fluoride garnet Na3Li3In2F12; r2SCAN; rms displacement along one axis at 0 K (Na): 0.071 Å; rms displacement along one axis at 0 K (Li): 0.081 Å; rms displacement along one axis at 0 K (In): 0.038 Å; rms displacement along one axis at 0 K (F): 0.068 Å
rhombohedral SrSn2As2 (space group R-3m, no. 166); r²SCAN+rVV10; rms displacement along one axis at 0 K (Sr): 0.044 Å; rms displacement along one axis at 0 K (Sn): 0.041 Å; rms displacement along one axis at 0 K (As): 0.043 Å